Computed values

RbGeBrF2 in P21/m by r2SCAN+rVV10 → Ge–F nearest-neighbor distance 1.83 Å, Ge–Br nearest-neighbor distance 2.59 Å, Rb–F nearest-neighbor distance 2.82 Å
TiUKTe5 in Pmma by r2SCAN+rVV10 → Ti–Te nearest-neighbor distance 2.77 Å, nearest-neighbour Te–Te distance 3.06 Å, U–Te nearest-neighbor distance 3.08 Å, K–Te nearest-neighbor distance 3.79 Å
Sr2Zn4AlGe3 in P-4m2 by DFT-r2SCAN → Zn–Ge nearest-neighbor distance 2.50 Å, Zn–Al nearest-neighbor distance 2.61 Å, Sr–Ge nearest-neighbor distance 3.27 Å
Ce3NaRb3Se8 in R-3m by r2SCAN+rVV10 → Ce–Se nearest-neighbor distance 2.83 Å, Na–Se nearest-neighbor distance 3.03 Å, Rb–Se nearest-neighbor distance 3.40 Å
CsCl-type MgTm by DFT-r2SCAN → Tm–Mg nearest-neighbor distance 3.25 Å
V4CrNiO12 in P1 by r2SCAN+U → V–O nearest-neighbor distance 1.64 Å, Cr–O nearest-neighbor distance 1.96 Å, Ni–O nearest-neighbor distance 1.98 Å
C13H21NO3 in P21 by r2SCAN+rVV10 → C–H nearest-neighbor distance 1.09 Å, C–O nearest-neighbor distance 1.21 Å, C–N nearest-neighbor distance 1.36 Å
K2BrF8 in C2/m by DFT-r2SCAN → Br–F nearest-neighbor distance 1.86 Å, nearest-neighbour F–F distance 1.98 Å, K–F nearest-neighbor distance 2.60 Å
InCu2Se3 in Cc by DFT-r2SCAN → Cu–Se nearest-neighbor distance 2.38 Å, In–Se nearest-neighbor distance 2.59 Å
TiFeIr2 in P4/mmm by DFT-r2SCAN → Fe–Ir nearest-neighbor distance 2.65 Å, Ti–Ir nearest-neighbor distance 2.65 Å
Sn6Ru4Y in I-42m by DFT-r2SCAN → Ru–Sn nearest-neighbor distance 2.58 Å, Y–Ru nearest-neighbor distance 3.25 Å
LaSrAsTe in R3m by r2SCAN+rVV10 → La–As nearest-neighbor distance 3.02 Å, Sr–As nearest-neighbor distance 3.19 Å, La–Te nearest-neighbor distance 3.31 Å
PtIrVTa in Pmmm by DFT-r2SCAN → Ta–Ir nearest-neighbor distance 2.75 Å, V–Pt nearest-neighbor distance 2.75 Å
BiAcAs2 in Pm by r2SCAN+rVV10 → Bi–As nearest-neighbor distance 2.80 Å, Ac–As nearest-neighbor distance 3.12 Å
AlCoTa4 in P4/mcc by DFT-r2SCAN → nearest-neighbour Al–Al distance 2.51 Å, nearest-neighbour Co–Co distance 2.51 Å, Ta–Co nearest-neighbor distance 2.57 Å
TcH6F12 in R-3 by r2SCAN+rVV10 → H–F nearest-neighbor distance 0.97 Å, Tc–F nearest-neighbor distance 1.82 Å
GaScCs2Te4 in Fddd by r2SCAN+rVV10 → Ga–Te nearest-neighbor distance 2.64 Å, Sc–Te nearest-neighbor distance 2.76 Å, Cs–Te nearest-neighbor distance 3.90 Å
Na3SnAs3 in Cm by r2SCAN+rVV10 → nearest-neighbour As–As distance 2.51 Å, Sn–As nearest-neighbor distance 2.63 Å, Na–As nearest-neighbor distance 2.94 Å
Ba2Ni5Zn12 in R-3m by DFT-r2SCAN → nearest-neighbour Ni–Ni distance 2.42 Å, Ni–Zn nearest-neighbor distance 2.47 Å, Ba–Zn nearest-neighbor distance 3.17 Å
PtAu2Zn8 in C2/m by DFT-r2SCAN → nearest-neighbour Zn–Zn distance 2.55 Å, Pt–Zn nearest-neighbor distance 2.58 Å, Au–Zn nearest-neighbor distance 2.68 Å
TiHfSbP in P63mc by DFT-r2SCAN → Ti–P nearest-neighbor distance 2.47 Å, Hf–P nearest-neighbor distance 2.56 Å, Ti–Sb nearest-neighbor distance 2.82 Å
Zr4N in Cmce by DFT-r2SCAN → Zr–N nearest-neighbor distance 2.24 Å
Ca2MnTcN4 in Pmmn by DFT-r2SCAN → Tc–N nearest-neighbor distance 1.81 Å, Mn–N nearest-neighbor distance 1.97 Å, Ca–N nearest-neighbor distance 2.37 Å
Ga6MgLa in Pmm2 by DFT-r2SCAN → nearest-neighbour Ga–Ga distance 2.65 Å, Mg–Ga nearest-neighbor distance 2.85 Å, La–Ga nearest-neighbor distance 3.20 Å